Formula & Space group & Method & Shear modulus G [GPa] & Young's modulus [GPa] \\
\hline
TiMn3As4 & P63/mmc & DFT (r2SCAN) & 54 & 129 \\
Al$_{2}$CaSe$_{4}$ & Cccm, no. 66 & r²SCAN+rVV10 & 23 & 58 \\
In$_{2}$Re$_{7}$Y$_{3}$ & R-3m, no. 166 & DFT (r2SCAN) & 70 & 187 \\
K$_{2}$Sb$_{2}$Sn & Ibam, no. 72 & r²SCAN+rVV10 & 5.1 & 13.9 \\